First-principles data

TiCr5P3 in P21/m
functional: r²SCAN
formation enthalpy: -0.52 eV per atom